Within ωB97X-D3(BJ), the gas-phase NbH3Cl2···AlH3 adduct formed prior to ligand exchange to NbH4Cl and AlH2Cl (singlet state) is found to have a Nb–Cl separation for the bond that undergoes scission in the reaction of 2.27 angstrom, a MBO(Nb–Cl) for the bond broken during the reaction of 1.13, an Al–H separation for the bond that undergoes scission in the reaction of 1.71 angstrom, a MBO(Al–H) for the bond broken during the reaction of 0.43, a Nb–H distance (bond formed in the reaction) of 1.86 angstrom and a Nb-H Mayer bond order (bond formed by the reaction) of 0.51.